Simulation summary

1. amorphous HfO2 with 6.7 OH per nm², reaction [C6H4N3]* + HfCp(NMe2)3 → NMe2* + [C6H4N3]Hf(C5H5)(NMe2)2* (HfCp(NMe2)3 = (cyclopentadienyl)tris(dimethylamido)hafnium) at a full inhibitor layer of benzotriazole (bound by benzotriazole + OH* → C6H4N3* + H2O; 4.2 per nm²), 1.19 nm² cell: HSE06-D3(BJ)//r²SCAN+rVV10 (remark: not checked against measurements; a product has no bond to the surface, and might desorb; one patch of a glass that a learned potential made) reaction energy from the separated reactants to the adsorbed products -0.73 eV